Compound; System; Theory; Remark; E_B(Mo 3d5/2) (E_F = 0, calibrated to one experimental line) [eV]; Mo 3d5/2 relative binding energy (substrate line set to zero) [eV]; Initial-state Mo 3d5/2 chemical shift referenced to the substrate signal [eV]; Final-state contribution to the Mo 3d5/2 core-level shift relative to the substrate peak [eV]
adsorbate-free Mo (110) facet; "surface Mo atom (bonded to H and 10 Mo, and to Ge of the adsorbate; level with the adsorbate-free surface's top heavy atom; one of 3 alike) beside reacted GeH4 (split into GeH (on Mo) and 3 × H (on Mo)), areal coverage of 0.89 per square nanometer"; r²SCAN ΔSCF on r²SCAN+rVV10 geometries; "its lab check passed, but had no case like this; other products may be lower"; 227.71; -0.18; -0.12; -0.06